Calculated properties

| compound | case | method | remark | result |
|---|---|---|---|---|
| the aqueous oxidation of the Si-Si bond of Si(SiH3)3-SiH3 (a cluster model of silicon) by ClO⁻ | 3 further explicit waters, etchant at 1 mol/L, multistep oxidation | r²SCAN-D4/SMD//B3LYP-D4 | this method missed its lab check | G_rel of the reactant complex (RC) at 25 °C, with the infinitely separated reactants set to zero 40.6 kJ mol⁻¹; free energy ΔG_int at 25 °C of the reaction intermediate prior to bond scission relative to the free reactants 41.1 kJ mol⁻¹; Gibbs energy of the second transition state relative to the separated reactants (Si-O forms, Si-Si breaks and O-Cl breaks, 25 °C) 32.1 kJ/mol; ΔG(separated reactants → product complex) at 25 °C -413.8 kJ mol⁻¹ |
| the aqueous cleavage of the Ge-Si bond of Ge(SiH3)3-SiH3 (a cluster model of SiGe) by F⁻ with NH4⁺ | 3 further explicit waters, etchant at 1 mol/L, its parts already together, direct path with no adduct | PBE0-D3(BJ)/SMD//B3LYP-D4 | this method missed its lab check | G_rel of the reactant complex (RC) at 25 °C, with the infinitely separated reactants set to zero 28.1 kJ mol⁻¹; Gibbs energy of the first transition state relative to the separated reactants (Ge-F forms, Ge-O forms and Ge-Si breaks, 25 °C) 198.9 kJ/mol; Gibbs free energy of the intermediate (bond cleaved, new group on the central atom) relative to the separated reactants at 25 °C 193.8 kJ mol⁻¹; relative Gibbs energy of TS2 (hydrogen transfer, 25 °C, separated reactants as zero) 199.0 kJ mol⁻¹; ΔG(separated reactants → product complex) at 25 °C 95.9 kJ mol⁻¹ |
| the aqueous cleavage of the Ti-O bond of Ti(OH)3-OTi(OH)3 (a cluster model of TiO2) by H2SO4 | 3 further explicit waters, etchant at 1 mol/L, its parts already together, a path on which the metal first binds the new group | PBE0-D3(BJ)/SMD//B3LYP-D4 | this method missed its lab check; includes the metal's uptake of water; the metal may hold too few waters; forms with a further bridge, which can be much lower, were left out | G_rel of the reactant complex (RC) at 25 °C, with the infinitely separated reactants set to zero -29.0 kJ mol⁻¹; ΔG(INT1) at 25 °C relative to separated reactants (scissile bond intact, incoming non-water ligand coordinated to the metal) -41.2 kJ mol⁻¹; relative Gibbs energy of TS2 (hydrogen transfer, 25 °C, separated reactants as zero) -24.2 kJ mol⁻¹; relative Gibbs energy ΔG of INT2 (bond uncleaved, incoming non-water group bound to the metal, 25 °C, separated reactants as zero) -27.8 kJ mol⁻¹; TS3 free energy vs. free reactants (Ti-O bond rupture, 25 °C) -0.1 kJ mol⁻¹ |
| the aqueous cleavage of the Ge-H bond of Ge(GeH3)(SiH3)2-H (a cluster model of SiGe) by HF2⁻ | 3 further explicit waters, etchant at 1 mol/L, direct path with no adduct | ωB97M-V/C-PCM//B3LYP-D4 | this method missed its lab check | G_rel of the reactant complex (RC) at 25 °C, with the infinitely separated reactants set to zero 41.8 kJ mol⁻¹; Gibbs energy of activation Δ‡G from separated reactants (germanium–fluorine bond formation, germanium–hydrogen bond cleavage and hydrogen transfer, T = 25 °C) 142.3 kJ mol⁻¹; ΔG(separated reactants → product complex) at 25 °C 31.1 kJ mol⁻¹ |
| hydrolysis of the Si–Ge bond in the SiGe cluster model SiH2(GeH3)-GeH3 by H2O in aqueous solution | 2 further explicit waters, in pure water, direct path with no adduct | r²SCAN-D4/SMD//B3LYP-D4 | this method missed its lab check | G_rel of the reactant complex (RC) at 25 °C, with the infinitely separated reactants set to zero 19.4 kJ mol⁻¹; Gibbs free energy of the intermediate (bond cleaved, new group on the central atom) relative to the separated reactants at 25 °C 96.9 kJ mol⁻¹; ΔG(separated reactants → product complex) at 25 °C -27.8 kJ mol⁻¹ |
| aqueous cleavage of the Si-O bond of Si(CH=CH2)(CH3)2-OSiH3 (a cluster model of a silylated oxide or low-k film) by HF with H3O⁺ | 3 further explicit waters, etchant at 1 mol/L, its parts already together, direct path with no adduct | ωB97M-V/C-PCM//B3LYP-D4 | this method missed its lab check | G_rel of the reactant complex (RC) at 25 °C, with the infinitely separated reactants set to zero 29.9 kJ mol⁻¹; ΔG(25 °C) for separated reactants → TS (Si–O cleavage with Si–F formation and 3 H transfers) 83.0 kJ mol⁻¹; ΔG(separated reactants → product complex) at 25 °C 16.1 kJ mol⁻¹ |
| SiH3-SiH3 as a silicon cluster model, Si-Si bond oxidized by H2O2(aq) | 2 further explicit waters, etchant at 1 mol/L, multistep oxidation | ωB97M-V/C-PCM//B3LYP-D4 | this method missed its lab check | G_rel of the reactant complex (RC) at 25 °C, with the infinitely separated reactants set to zero 33.3 kJ mol⁻¹; G_rel of the 1st TS (forming Si–O bond, 25 °C, zero at separated reactants) 127.4 kJ mol⁻¹; free energy ΔG_int at 25 °C of the reaction intermediate prior to bond scission relative to the free reactants 121.4 kJ mol⁻¹; ΔG‡ of TS2 measured from the separated reactants at 25 °C (Si–O formation with Si–Si and O–O scission) 121.4 kJ mol⁻¹; ΔG(separated reactants → product complex) at 25 °C -478.0 kJ mol⁻¹ |
| aqueous cleavage of the Si-P bond of SiH2(OH)-PH2 (a cluster model of phosphorus-doped silicon) by water (helped by H3PO4) | 3 further explicit waters, etchant at 1 mol/L, associative path | PBE0-D3(BJ)/SMD//B3LYP-D4 | this method missed its lab check | G_rel of the reactant complex (RC) at 25 °C, with the infinitely separated reactants set to zero 10.7 kJ mol⁻¹; TS1 free energy relative to the separate reactants at 25 °C (2 H transfers) 62.2 kJ mol⁻¹; Gibbs free energy of the first intermediate (bond intact) relative to the separated reactants at 25 °C 54.5 kJ mol⁻¹; ΔG of TS2 vs. separated reactants (Si–O formation, 25 °C) 72.1 kJ mol⁻¹; free energy of intermediate 2 (an adduct) with respect to the isolated reactants at 25 °C 37.8 kJ mol⁻¹; ΔG(separated reactants → product complex) at 25 °C -42.0 kJ mol⁻¹ |
| aqueous cleavage of the Si-O bond of Si(OH)-O at a corner of the cube Si8O12, whose other corners bear H (a cluster model of SiO2) by HF2⁻ | 3 further explicit waters, etchant at 1 mol/L, associative path | LC-ωPBE-D3(BJ)/SMD//B3LYP-D4 | this method missed its lab check | G_rel of the reactant complex (RC) at 25 °C, with the infinitely separated reactants set to zero 19.8 kJ mol⁻¹; G_rel of the 1st TS (forming Si–F bond, 25 °C, zero at separated reactants) 57.3 kJ mol⁻¹; ΔG(INT) vs. separated reactants (adduct, 25 °C) 41.4 kJ mol⁻¹; free energy of the second transition state (Si–O bond breaking and hydrogen transfer) with respect to the isolated reactants at 25 °C 59.3 kJ mol⁻¹; ΔG(separated reactants → product complex) at 25 °C 13.9 kJ mol⁻¹ |
| aqueous cleavage of the Si-O bond of Si(OSiH3)2(O⁻)-OSiH3 (a cluster model of SiO2 in an alkali) by OH⁻ | 3 further explicit waters, etchant at 1 mol/L, associative path | ωB97M-V/SMD//B3LYP-D4 | this method missed its lab check; continuum solvation is poor at so high a charge | G_rel of the reactant complex (RC) at 25 °C, with the infinitely separated reactants set to zero 25.2 kJ mol⁻¹; ΔG‡(TS1) vs. separated reactants (Si–O formation + H transfer, 25 °C) 77.3 kJ mol⁻¹; ΔG(INT) vs. separated reactants (adduct, 25 °C) 33.4 kJ mol⁻¹; Gibbs free energy of TS2 (Si–O bond cleavage) relative to the separated reactants at 25 °C 45.1 kJ mol⁻¹; ΔG(separated reactants → product complex) at 25 °C -8.5 kJ mol⁻¹ |
| aqueous Zn(OH)(H2O)2-SeH + HCl reaction (Zn–Se cleavage, ZnSe cluster model) | 3 further explicit waters, etchant at 1 mol/L, its parts already together, a path on which the metal first binds the new group | ωB97M-V/SMD//B3LYP-D4 | this method missed its lab check; includes the metal's uptake of water; the metal may hold too few waters | G_rel of the reactant complex (RC) at 25 °C, with the infinitely separated reactants set to zero -63.0 kJ mol⁻¹; G_rel of the 1st TS (forming Zn–Cl bond, 25 °C, zero at separated reactants) -47.9 kJ mol⁻¹; Gibbs free energy of the intermediate (bond intact, new non-water ligand on the metal) relative to the separated reactants at 25 °C -80.9 kJ mol⁻¹; Gibbs free energy of TS2 (Zn–Se bond cleavage) relative to the separated reactants at 25 °C -24.8 kJ mol⁻¹; ΔG(separated reactants → product complex) at 25 °C -42.2 kJ mol⁻¹ |
| aqueous Si-N scission with HF2⁻ as the etching species (Si(OH)3-N(CH3)SiH3 cluster for SiCN) | 3 further explicit waters, etchant at 1 mol/L, associative path | ωB97M-V/SMD//B3LYP-D4 | this method missed its lab check | G_rel of the reactant complex (RC) at 25 °C, with the infinitely separated reactants set to zero 6.3 kJ mol⁻¹; G_rel of the 1st TS (forming Si–F bond, 25 °C, zero at separated reactants) 50.9 kJ mol⁻¹; ΔG(INT) vs. separated reactants (adduct, 25 °C) -12.0 kJ mol⁻¹; Gibbs free energy of TS2 (Si–N bond cleavage) relative to the separated reactants at 25 °C -10.8 kJ mol⁻¹; ΔG(separated reactants → product complex) at 25 °C -37.3 kJ mol⁻¹ |
| the aqueous cleavage of the Zn-S bond of Zn(OH)(H2O)2-SH (a cluster model of ZnS) by H3PO4 | 3 further explicit waters, etchant at 1 mol/L, a path on which the metal first binds the new group | r²SCAN-D4/SMD//B3LYP-D4 | this method missed its lab check; includes the metal's uptake of water; the metal may hold too few waters | G_rel of the reactant complex (RC) at 25 °C, with the infinitely separated reactants set to zero -46.3 kJ mol⁻¹; G_rel of the 1st TS (forming Zn–O bond, 25 °C, zero at separated reactants) -31.5 kJ mol⁻¹; Gibbs free energy of the intermediate (bond intact, new non-water ligand on the metal) relative to the separated reactants at 25 °C -64.9 kJ mol⁻¹; Gibbs free energy of TS2 (Zn–S bond cleavage) relative to the separated reactants at 25 °C -11.4 kJ mol⁻¹; ΔG(separated reactants → product complex) at 25 °C -20.7 kJ mol⁻¹ |
| aqueous Hf(OH)3-OHf(OH)3 + HF reaction (Hf–O cleavage, HfO2 cluster model) | 6 further explicit waters, etchant at 1 mol/L, a path on which the metal first binds the new group | PBE0-D3(BJ)/SMD//B3LYP-D4 | this method missed its lab check; includes the metal's uptake of water; the metal may hold too few waters; forms with a further bridge, which can be much lower, were left out | G_rel of the reactant complex (RC) at 25 °C, with the infinitely separated reactants set to zero -100.1 kJ mol⁻¹; G_rel of the 1st TS (forming Hf–F bond, 25 °C, zero at separated reactants) -71.7 kJ mol⁻¹; Gibbs free energy of the intermediate (bond intact, new non-water ligand on the metal) relative to the separated reactants at 25 °C -135.3 kJ mol⁻¹; Gibbs free energy of TS2 (Hf–O bond cleavage) relative to the separated reactants at 25 °C -79.8 kJ mol⁻¹; ΔG(separated reactants → product complex) at 25 °C -120.7 kJ mol⁻¹ |
| the aqueous cleavage of the Si-C bond of Si(CH3)(OH)2-CH3 (a cluster model of a low-k organosilicate) by HF | 3 further explicit waters, etchant at 1 mol/L, dissociative path | DLPNO-CCSD(T)/CBS//B3LYP-D4 plus ωB97M-V/SMD solvation | this method missed its lab check | G_rel of the reactant complex (RC) at 25 °C, with the infinitely separated reactants set to zero 25.3 kJ mol⁻¹; Gibbs energy of the first transition state relative to the separated reactants (Si-C breaks and 3 H transfers, 25 °C) 178.7 kJ/mol; relative Gibbs free energy of the intermediate at 25 °C (bond broken and not replaced, separated reactants = 0) 122.3 kJ mol⁻¹; ΔG(separated reactants → product complex) at 25 °C -101.4 kJ mol⁻¹ |
| water-induced Si–O bond rupture facilitated by aqueous H3PO4 in the organosilicate low-k model compound Si(CH3)F2-OSiH3 | 3 further explicit waters, etchant at 1 mol/L, associative path | r²SCAN-D4/SMD//B3LYP-D4 | this method missed its lab check | G_rel of the reactant complex (RC) at 25 °C, with the infinitely separated reactants set to zero 23.5 kJ mol⁻¹; G_rel of the 1st TS (forming Si–O bond, 25 °C, zero at separated reactants) 54.1 kJ mol⁻¹; ΔG(INT1, adduct) at 25 °C relative to separated reactants 48.5 kJ mol⁻¹; free energy of intermediate 2 (an adduct) with respect to the isolated reactants at 25 °C 49.6 kJ mol⁻¹; Gibbs energy of the third activated complex (breaking of the Si-O bond and transfer of H) minus that of the separated reactants at 25 °C 50.0 kJ mol⁻¹; ΔG(separated reactants → product complex) at 25 °C 28.9 kJ mol⁻¹ |
| oxidation of the Si–C bond of the SiC or SiCO cluster model Si(OH)F2–CH2SiH3 by CH₃C(O)OOH (aq) | 3 further explicit waters, etchant at 1 mol/L, multistep oxidation | r²SCAN-D4/SMD//B3LYP-D4 | this method missed its lab check | G_rel of the reactant complex (RC) at 25 °C, with the infinitely separated reactants set to zero 14.9 kJ mol⁻¹; ΔG(INT1, adduct) at 25 °C relative to separated reactants 42.1 kJ mol⁻¹; Gibbs free energy of TS2 (Si–O bond formation with H transfer) relative to the separated reactants at 25 °C 67.3 kJ mol⁻¹; free energy of intermediate 2 (an adduct) with respect to the isolated reactants at 25 °C 37.1 kJ mol⁻¹; Gibbs energy of the third transition state relative to the separated reactants (C-O forms, Si-C breaks and O-O breaks, 25 °C) 73.9 kJ/mol; ΔG(separated reactants → product complex) at 25 °C -291.0 kJ mol⁻¹ |
| strained SiO2 cluster model Si(OH)2O(SiH2O)2 (ring), Si-O bond of Si(OH)2-O, aqueous cleavage by HF with HCl | 3 further explicit waters, etchant at 1 mol/L, its parts already together, associative path | r²SCAN-D4/SMD//B3LYP-D4 | this method missed its lab check | G_rel of the reactant complex (RC) at 25 °C, with the infinitely separated reactants set to zero 15.7 kJ mol⁻¹; ΔG‡(TS1) vs. separated reactants (Si–F formation + H transfer, 25 °C) 55.4 kJ mol⁻¹; ΔG(INT1, adduct) at 25 °C relative to separated reactants 36.7 kJ mol⁻¹; free energy of intermediate 2 (an adduct) with respect to the isolated reactants at 25 °C 40.4 kJ mol⁻¹; ΔG(separated reactants → product complex) at 25 °C -15.2 kJ mol⁻¹ |
| the aqueous oxidation of the Cd-Se bond of Cd(OH)(H2O)2-SeH (a cluster model of CdSe) by H2O2 | 3 further explicit waters, etchant at 1 mol/L, multistep oxidation | r²SCAN-D4/SMD//B3LYP-D4 | this method missed its lab check; includes the metal's uptake of water; the metal may hold too few waters | G_rel of the reactant complex (RC) at 25 °C, with the infinitely separated reactants set to zero -18.9 kJ mol⁻¹; free energy of activation from the separated reactants to the first transition state at 25 °C (Cd–O bond formation with 2 hydrogen transfers) -4.4 kJ mol⁻¹; Gibbs free energy of the intermediate (bond intact, new non-water ligand on the metal) relative to the separated reactants at 25 °C -16.4 kJ mol⁻¹; ΔG(isolated reactants → TS2) at 25 °C (Se-O formation, Cd-Se and O-O cleavage and H transfer in TS2) 41.0 kJ mol⁻¹; ΔG(separated reactants → product complex) at 25 °C -151.2 kJ mol⁻¹ |
| aqueous cleavage of the Si-C bond of Si(OH)2F-CH2SiH3 (a cluster model of SiC or SiCO) by water (helped by ethylenediamine) | 3 further explicit waters, etchant at 1 mol/L, associative path | ωB97M-V/C-PCM//B3LYP-D4 | this method missed its lab check | G_rel of the reactant complex (RC) at 25 °C, with the infinitely separated reactants set to zero 2.9 kJ mol⁻¹; free energy of activation from the separated reactants to the first transition state at 25 °C (Si–O bond formation with 2 hydrogen transfers) 39.8 kJ mol⁻¹; ΔG(INT) vs. separated reactants (adduct, 25 °C) 29.7 kJ mol⁻¹; free energy of the second transition state (Si–C bond breaking, 2 hydrogen transfers) with respect to the isolated reactants at 25 °C 124.8 kJ mol⁻¹; ΔG(separated reactants → product complex) at 25 °C -76.6 kJ mol⁻¹ |
| the aqueous cleavage of the Si-O bond of Si(OH)3-OSi(NH2)3 (a cluster model of silicon oxynitride) by water (helped by H3PO4) | 3 further explicit waters, etchant at 1 mol/L, associative path | PBE0-D3(BJ)/SMD//B3LYP-D4 | this method missed its lab check | G_rel of the reactant complex (RC) at 25 °C, with the infinitely separated reactants set to zero -29.6 kJ mol⁻¹; free energy of activation from the separated reactants to the first transition state at 25 °C (Si–O bond formation with 2 hydrogen transfers) 33.9 kJ mol⁻¹; ΔG(INT1, adduct) at 25 °C relative to separated reactants 30.8 kJ mol⁻¹; free energy of intermediate 2 (an adduct) with respect to the isolated reactants at 25 °C 61.7 kJ mol⁻¹; ΔG(separated reactants → product complex) at 25 °C -19.8 kJ mol⁻¹ |
| reaction in which HF cleaves the B–O bond of the borosilicate glass model fragment B(OH)F-OSi(OH)3 in an aqueous medium | 3 further explicit waters, etchant at 1 mol/L, associative path | r²SCAN-D4/SMD//B3LYP-D4 | this method missed its lab check | G_rel of the reactant complex (RC) at 25 °C, with the infinitely separated reactants set to zero 7.6 kJ mol⁻¹; ΔG(separated reactants → product complex) at 25 °C -12.8 kJ mol⁻¹ |
| cluster-model (Si10, H-capped, (100)-like) edge Si(OH)F-Si bond under oxidation by H2O2 with F⁻ in aqueous solution | 3 further explicit waters, etchant at 1 mol/L, its parts already together, multistep oxidation | ωB97M-V/SMD//B3LYP-D4 | this method missed its lab check | G_rel of the reactant complex (RC) at 25 °C, with the infinitely separated reactants set to zero 8.2 kJ mol⁻¹; free energy of activation from the separated reactants to the first transition state at 25 °C (Si–O bond formation with 2 hydrogen transfers) 32.5 kJ mol⁻¹; ΔG(INT) vs. separated reactants (adduct, 25 °C) 14.7 kJ mol⁻¹; Gibbs free energy of TS2 (Si–O bond formation, Si–Si and O–O bond cleavage, 3 H transfers) relative to the separated reactants at 25 °C 39.6 kJ mol⁻¹; ΔG(separated reactants → product complex) at 25 °C -510.3 kJ mol⁻¹ |
| aqueous MoO2(OH)-OMoO2OH + H3PO4 reaction (Mo–O cleavage, MoO3 cluster model) | 4 further explicit waters, etchant at 1 mol/L, a path on which the metal first binds the new group | PBE0-D3(BJ)/SMD//B3LYP-D4 | this method missed its lab check; includes the metal's uptake of water; the metal may hold too few waters; forms with a further bridge, which can be much lower, were left out | G_rel of the reactant complex (RC) at 25 °C, with the infinitely separated reactants set to zero -20.3 kJ mol⁻¹; G_rel of the 1st TS (forming Mo–O bond, 25 °C, zero at separated reactants) -10.7 kJ mol⁻¹; ΔG(INT1) at 25 °C relative to separated reactants (scissile bond intact, incoming non-water ligand coordinated to the metal) -18.7 kJ mol⁻¹; relative Gibbs energy of TS2 (hydrogen transfer, 25 °C, separated reactants as zero) 11.2 kJ mol⁻¹; relative Gibbs energy ΔG of INT2 (bond uncleaved, incoming non-water group bound to the metal, 25 °C, separated reactants as zero) 3.7 kJ mol⁻¹; TS3 free energy vs. free reactants (Mo-O bond rupture, 25 °C) 19.2 kJ mol⁻¹ |
| aqueous-phase Ge–O bond scission in the cluster model Ge(GeH3)(OH)2–OGeH3 of native GeOx, etchant OH⁻ | 3 further explicit waters, etchant at 1 mol/L, associative path | r²SCAN-D4/SMD//B3LYP-D4 | this method missed its lab check | G_rel of the reactant complex (RC) at 25 °C, with the infinitely separated reactants set to zero 2.1 kJ mol⁻¹; G_rel of the 1st TS (forming Ge–O bond, 25 °C, zero at separated reactants) 27.2 kJ mol⁻¹; ΔG(INT) vs. separated reactants (adduct, 25 °C) 9.3 kJ mol⁻¹; Gibbs free energy of TS2 (Ge–O bond cleavage) relative to the separated reactants at 25 °C 24.0 kJ mol⁻¹; ΔG(separated reactants → product complex) at 25 °C 0.1 kJ mol⁻¹ |
| the aqueous cleavage of the Si-O bond of Si(OSiH3)(OH)2-OH (a cluster model of SiO2) by HF with H3PO4 | 3 further explicit waters, etchant at 1 mol/L, its parts already together, associative path | ωB97M-V/SMD//B3LYP-D4 | this method missed its lab check | G_rel of the reactant complex (RC) at 25 °C, with the infinitely separated reactants set to zero 26.0 kJ mol⁻¹; ΔG‡(TS1) vs. separated reactants (Si–F formation + H transfer, 25 °C) 56.5 kJ mol⁻¹; ΔG(INT1, adduct) at 25 °C relative to separated reactants 33.9 kJ mol⁻¹; relative Gibbs energy of TS2 (hydrogen transfer, 25 °C, separated reactants as zero) 39.1 kJ mol⁻¹; free energy of intermediate 2 (an adduct) with respect to the isolated reactants at 25 °C 31.8 kJ mol⁻¹; TS3 free energy vs. free reactants (Si-O bond rupture, 25 °C) 46.1 kJ mol⁻¹ |
| oxidation of the Si-Si bond in the silicon cluster model SiH2F-SiH3 by aqueous H2O2/NH3 | 3 further explicit waters, etchant at 1 mol/L, its parts already together, multistep oxidation | ωB97M-V/SMD//B3LYP-D4 | this method missed its lab check | G_rel of the reactant complex (RC) at 25 °C, with the infinitely separated reactants set to zero 20.4 kJ mol⁻¹; free energy of activation from the separated reactants to the first transition state at 25 °C (Si–O bond formation with 2 hydrogen transfers) 31.0 kJ mol⁻¹; ΔG(INT) vs. separated reactants (adduct, 25 °C) -0.8 kJ mol⁻¹; Gibbs free energy of TS2 (Si–O formation, Si–Si and O–O cleavage, H transfer) relative to the separated reactants at 25 °C 32.5 kJ mol⁻¹; ΔG(separated reactants → product complex) at 25 °C -528.6 kJ mol⁻¹ |
| aqueous-phase hydrolysis of the Al-N linkage by H3O⁺ in the Al(NH2)2(NH3)-NHAl(NH2)2(NH3) cluster representing AlN | 3 further explicit waters, etchant at 1 mol/L, hydrolysis | ωB97M-V/C-PCM//B3LYP-D4 | this method missed its lab check; includes the metal's uptake of water; the metal may hold too few waters; forms with a further bridge, which can be much lower, were left out | G_rel of the reactant complex (RC) at 25 °C, with the infinitely separated reactants set to zero -346.8 kJ mol⁻¹; ΔG(separated reactants → TS) at 25 °C for Al–N rupture -296.5 kJ mol⁻¹; ΔG(separated reactants → product complex) at 25 °C -354.7 kJ mol⁻¹ |
| the aqueous cleavage of the Si-O bond of SiF3-OSiH3 (a cluster model of SiO2) by OH⁻ | 1 further explicit water, etchant at 1 mol/L, associative path | ωB97M-V/C-PCM//B3LYP-D4 | this method missed its lab check; with so few waters the separated reactants lie too high, so the etchant seems too reactive | G_rel of the reactant complex (RC) at 25 °C, with the infinitely separated reactants set to zero 29.9 kJ mol⁻¹; ΔG(INT) vs. separated reactants (adduct, 25 °C) -126.7 kJ mol⁻¹; free energy of the second transition state (Si–O bond breaking and hydrogen transfer) with respect to the isolated reactants at 25 °C -42.0 kJ mol⁻¹; ΔG(separated reactants → product complex) at 25 °C -116.9 kJ mol⁻¹ |
| the aqueous cleavage of the Si-N bond of Si(NHSiH3)2(NH2)-NH2 (a cluster model of silicon nitride) by water (helped by NH3) | 3 further explicit waters, etchant at 1 mol/L, associative path | PBE0-D3(BJ)/SMD//B3LYP-D4 | this method missed its lab check | G_rel of the reactant complex (RC) at 25 °C, with the infinitely separated reactants set to zero 13.7 kJ mol⁻¹; ΔG‡(TS1) vs. separated reactants (Si–O formation + H transfer, 25 °C) 61.6 kJ mol⁻¹; ΔG(INT1, adduct) at 25 °C relative to separated reactants 60.5 kJ mol⁻¹; free energy of intermediate 2 (an adduct) with respect to the isolated reactants at 25 °C 6.7 kJ mol⁻¹; ΔG(separated reactants → product complex) at 25 °C -34.7 kJ mol⁻¹ |
| aqueous-phase Ge–O bond scission in the cluster model Ge(GeH3)3–OGeH3 of native GeOx, etchant HF | 3 further explicit waters, etchant at 1 mol/L, associative path | ωB97M-V/C-PCM//B3LYP-D4 | this method missed its lab check | G_rel of the reactant complex (RC) at 25 °C, with the infinitely separated reactants set to zero 24.2 kJ mol⁻¹; ΔG(INT) vs. separated reactants (adduct, 25 °C) 13.9 kJ mol⁻¹; ΔG(separated reactants → product complex) at 25 °C 15.3 kJ mol⁻¹ |
| Ge-O bond-breaking reaction in wet etching of Ge silicate by aqueous H3PO4 (cluster model GeF3-OSi(OH)3) | 3 further explicit waters, etchant at 1 mol/L, associative path | LC-ωPBE-D3(BJ)/SMD//B3LYP-D4 | this method missed its lab check | G_rel of the reactant complex (RC) at 25 °C, with the infinitely separated reactants set to zero 16.4 kJ mol⁻¹; ΔG(INT1, adduct) at 25 °C relative to separated reactants 9.9 kJ mol⁻¹; relative Gibbs energy of TS2 (hydrogen transfer, 25 °C, separated reactants as zero) 14.1 kJ mol⁻¹; free energy of intermediate 2 (an adduct) with respect to the isolated reactants at 25 °C -35.4 kJ mol⁻¹; Gibbs free energy of TS3 (Ge-O bond formation) relative to the separated reactants at 25 °C -12.4 kJ mol⁻¹; ΔG(separated reactants → adduct IM3) at 25 °C -51.7 kJ mol⁻¹ |